First-principles data

SrCo2Ga2 (space group P4/nmm), (100) surface, 6.2 Å film by DFT-PBEsol → mean distance to the closest neighbouring atom 2.466 Å, film thickness measured between the outermost atomic centers 4.422 Å, minimum atomic pair distance r_min 2.234 Å